PBE+D3 run on Si2CGe (space group Pmc21), (110) surface, 15.1 Å film (remark: doubtful: it includes the strain energy of another functional's geometry) finished: surface energy per unit area = 0.71 J/m2
r²SCAN run on Ga2AlB2P5 (space group R3m), (11-20) surface, 7.2 Å film (remark: doubtful: it includes the strain energy of another functional's geometry) finished: surface energy per unit area = 0.71 J/m2
PET-OMAD-S (machine-learned potential) run on AuAg (space group R-3m), (11-20) surface, 4.4 Å film finished: surface energy per unit area = 1.26 J/m2
GGA-PBEsol run on ZrSnS4 (space group Imma), (110) surface, 7.6 Å film (remark: doubtful: it includes the strain energy of another functional's geometry) finished: surface energy per unit area = 0.49 J/m2
BLYP run on GaCuO₂ (space group Pna2₁), (100) slab, film 13.3 angstroms in thickness (remark: doubtful: it includes the strain energy of another functional's geometry) finished: surface energy per unit area = 0.71 J/m2
GGA-PBEsol run on MnP-type PdSi (space group Pnma), (001) surface, 12.2 Å film finished: surface energy per unit area = 1.81 J/m2
PET-OMat-S+D3(BJ) (machine-learned potential) run on AlGa₃P₂As₂ (space group Cm), (010) slab, film 5.9 angstroms in thickness finished: surface energy per unit area = 0.98 J/m2
GGA-PBEsol run on 2H-AlCuO₂, (11-20) slab, film 7.1 angstroms in thickness finished: surface energy per unit area = 1.50 J/m2
PET-OMat-S (machine-learned potential) run on CuTi₂ (space group I4/mmm), (100) slab, film 7.2 angstroms in thickness finished: surface energy per unit area = 2.04 J/m2
PBE+D3(BJ) run on In₂AsSb (space group P3m1), (11-20) slab, film 6.7 angstroms in thickness (remark: doubtful: it includes the strain energy of another functional's geometry) finished: surface energy per unit area = 0.51 J/m2
GGA-PBEsol run on ε-Ti2N (space group P42/mnm), (001) surface, 7.5 Å film finished: surface energy per unit area = 3.01 J/m2
GGA-PBEsol run on NiPdGe₂ (space group Pmn2₁), (100) slab, film 5.3 angstroms in thickness finished: surface energy per unit area = 1.40 J/m2
GGA-PBEsol run on InSc₂N₃ (space group P-3m1), (10-10) slab, film 8.4 angstroms in thickness finished: surface energy per unit area = 2.92 J/m2
PET-OMat-S (machine-learned potential) run on monoclinic CoGe, (100) slab, film 17.0 angstroms in thickness finished: surface energy per unit area = 1.66 J/m2
LDA run on fcc Sn, (111) slab, film 8.2 angstroms in thickness finished: surface energy per unit area = 0.48 J/m2 [experiment: Sn (I41/amd): mean surface energy 0.68 J/m² (polycrystal)]
PET-OMat-S (machine-learned potential) run on Mo₂Ta₂AsP₃ (space group Cm), (010) slab, film 5.0 angstroms in thickness finished: surface energy per unit area = 2.28 J/m2
GGA-PBEsol run on AlCuNi (space group P3m1), (11-20) slab, film 6.6 angstroms in thickness finished: surface energy per unit area = 1.70 J/m2
SevenNet-0 (machine-learned potential) run on MnHfGe (space group P-62m), (10-10) slab, film 5.7 angstroms in thickness finished: surface energy per unit area = 2.04 J/m2
GGA-PBE run on orthorhombic AgCsCl₂, (001) slab, film 8.7 angstroms in thickness finished: surface energy per unit area = 0.11 J/m2
GGA-PBE run on NbHfCN (space group P4/mmm), (110) slab, film 6.7 angstroms in thickness finished: surface energy per unit area = 1.48 J/m2
GGA-PBE run on CuPt-ordered GaInAs₂, (11-20) slab, film 8.4 angstroms in thickness finished: surface energy per unit area = 0.44 J/m2
PET-OMat-S (machine-learned potential) run on B3N2P (space group P3m1), (11-20) surface, 4.1 Å film finished: surface energy per unit area = 1.04 J/m2
PET-OMat-S (machine-learned potential) run on Cu (space group Fm-3m), (001) slab, film 14.3 angstroms in thickness finished: surface energy per unit area = 1.60 J/m2 [experiment: Cu (Fm-3m): mean surface energy 1.7 J/m² (solid-vapor)]
GGA-PBEsol run on Al₂Pd (space group Fm-3m), (111) slab, film 13.7 angstroms in thickness (remark: doubtful: it includes the strain energy of another functional's geometry) finished: surface energy per unit area = 1.24 J/m2